Computed values

Q: What does vdW-DF-cx give for monoclinic MnIrTe4 [No. 10] (remark: doubtful: it includes the strain energy of another functional's geometry)?
A: The formation energy is -0.10 eV per atom.

Task: estimate the optB86b-vdW result for tetragonal PdPtSi [No. 129].
Answer: formation energy -0.57 eV per atom

Q: What does DFT (LDA) give for tetragonal ZnSc2Si2 [No. 127]?
A: The formation energy is -0.75 eV per atom.

Q: What does MACE-MPA-0 (machine-learned potential) give for Ga3SbN3As [P3m1]?
A: The formation energy is -0.08 eV per atom.

Task: estimate the DFT-HSE06 result for tetragonal V2CO [No. 141].
Answer: formation energy -1.13 eV per atom

Q: What does r2SCAN+D3(BJ) give for InGa2Al2P3Sb2 [Cm]?
A: The formation energy is -0.37 eV per atom.

Q: What does DFT-PBEsol give for cubic W2TiTa [No. 225]?
A: The formation energy is -0.02 eV per atom.

Q: What does DFT-HSE06 give for tetragonal SnZn2AuLa [No. 107]?
A: The formation energy is -0.60 eV per atom.